[r²SCAN] orthorhombic SrNiZn3 [No. 63]: hyperbolic bandwidth = 0.00 eV, absorptive part ε_2 of the interband dielectric function averaged from 800 to 2500 nm = 39
[r²SCAN] tetragonal LaIrAuSn2 [No. 129]: enthalpy of formation = -0.7 eV/atom
[r2SCAN+rVV10] Hg3Tl6Se2S [C2/m]: distance between the nearest thallium and sulfur atoms = 2.96 angstrom, distance between the nearest thallium and selenium atoms = 3.07 angstrom, distance between the nearest mercury and thallium atoms = 3.18 angstrom
[r²SCAN] tetragonal HfZr2Co2 [No. 127]: avg. spin mag. moment per Co (own + induced) = 0.83 Bohr magnetons